compound; space group; theory; remark; E_form [eV atom⁻¹]
PN₂Br₅; P1; PET-MAD-S 1.6+D3(BJ) (machine-learned potential); doubtful: the cell isn't fully relaxed; -0.43
PdNi₃Co₄; P6̄m2; DFT (LDA); doubtful: it includes the strain energy of another functional's geometry; 0.06
Bi₂PTe₃; Cm; rVV10; -; -0.01
Pd₂Rh₄Sc₂B; I4/mmm; DFT-PBEsol; -; -0.78